Simulation summary

compound; theory; remark; result
trigonal SrMg2N2(10-11)/trigonal B2O3(01-11) heterojunction; r2SCAN+rVV10 with HSE06 band edges; -; "barrier height for holes going from SrMg2N2 to B2O3 4.37 eV; barrier height for electrons going from B2O3 to SrMg2N2 -1.20 eV"
Er3Si5/Si(111) stack, with Ag segregated at the interface; r2SCAN with HSE06 band edges; "this method failed its lab check; 4f levels left out"; "Schottky barrier to the conduction band 0.18 eV; Schottky barrier to the valence band 0.94 eV"